First-principles data

Task: estimate the r²SCAN result for RbTa(BO3)2 (R-3c).
Answer: cell volume per atom 13 A^3/atom

Q: What does r²SCAN give for MnPdHg$_8$ (Pm$\bar{3}$m, cubic)?
A: The cell volume per atom is 25 A^3/atom.

Q: What does r²SCAN give for IrIn$_2$ (Fm$\bar{3}$m, cubic)?
A: The cell volume per atom is 21 A^3/atom.

Q: What does r²SCAN give for Li$_2$GeTeO$_6$ (P$\bar{3}$1c, trigonal)?
A: The cell volume per atom is 10 A^3/atom.